Computed values

| formula | space group | method | result |
|---|---|---|---|
| Ni2PtBi6 | P-31m, trigonal | r2SCAN+rVV10 | interband ε2 (0.5 eV) 101; interband ε2 (0.75 eV) 60; interband ε2 (1 eV) 51; interband ε2 (1.25 eV) 50; interband ε2 (1.5 eV) 48; interband ε2 (2 eV) 34 |
| BaCaAg10 | Pmmm | r²SCAN | nearest neighbours (Ag–Ag) 2.79 Å; nearest neighbours (Ca–Ag) 3.15 Å; nearest neighbours (Ba–Ag) 3.36 Å |
| Sc4ZnGeC2 | P-6m2 | r²SCAN | quadrupole coupling size (Ge) 123 MHz; highest NQR line (Ge) 20.5 MHz; field gradient Vzz (C) 0.52 ×10²¹ V/m²; field gradient's asymmetry (C) 0.00 |
| CoMn3O8 | R-3m, rhombohedral | HSE06 | computed band gap 2.57 eV |
| BaPd2InSb | P4/nmm, tetragonal | r²SCAN | states at Fermi level with spin-orbit coupling 0.73 per eV per atom |
| Sc4MoSi3 | I4/mcm, tetragonal | r²SCAN | interband ε2 (3 eV) 16; interband ε2 (5 eV) 8.2 |
| Y6ZnGe2S14 | P3, trigonal | r²SCAN | mean Bader charge (Y) 2.06 e; mean Bader charge (Zn) 0.97 e; mean Bader charge (Ge) 1.44 e; mean Bader charge (S) -1.16 e |
| Tutton's salt K2Fe(SO4)2·6H2O | - | r2SCAN+U | magnetisation 0.14 T |
| K2NaH2Cl | P4/mmm, tetragonal | r2SCAN shifted to the HSE06 gap | refractive index at 589 nm (across c) 1.61; refractive index at 589 nm (along c) 1.64 |
| CaCo2B2 | Fddd, orthorhombic | r²SCAN | resistivity times mean free path along worst axis 65.3 ×10⁻¹⁶ Ω m² |
| SnNbTe2 | P-6m2, hexagonal | r2SCAN+rVV10 | mean interband ε2 from 800 to 2500 nm 15 |
| Ca2RhNbO6 | P21/c | r²SCAN | electron mass (at 6° from the normal to the ab plane) 0.48 m_e; electron mass (along b) 0.73 m_e; electron mass (at 6° from a) 0.76 m_e |